DFT results

Ti$_2$NbC(100) surface (C2/m, no. 12), 9.9 Å film | HSE06 hybrid DFT (remark: doubtful: it includes the strain energy of another functional's geometry) | surface energy σ 2.34 J/m2